Crystal	Functional	Remark	GB energy [J/m2]
asymmetric (1 0 -3)/(-5 3 6) GB with 90° misorientation in Os2Al3-type Ru2Al3	RPBE	not checked against measurements	1.42